With ωB97M-V//r2SCAN+rVV10, we obtain for the reaction Al* + F* + CF3COOH(g) → Al(CF3COO)* + HF(g) at a top Al atom (originally bonded to 5 F) on five-coordinate site of α-AlF$_3$(01$\bar{1}$2) (lateral cell area of 1.92 nm²) (remark: not checked against measurements) a reaction energy of the ligand's uptake of -1.07 eV.

With r2SCAN+rVV10, we obtain for the reaction Zr(HCOO)* + F* + HCOOH(g) → Zr(HCOO)2* + HF(g) at a top Zr atom (originally bonded to 6 F; already out on the surface, 6.4 Å from its lattice site) on fluorinated m-ZrO$_2$($\bar{1}$11) with 18.0 F/nm² (rebuilt surface, 1.33 nm² simulation cell) (remark: not checked against measurements; includes a rearrangement of the surface; the surface has many rebuilt forms, and lower ones may exist; the surface is metastable, as it has a lower form) a reaction energy of the ligand's uptake of -0.36 eV.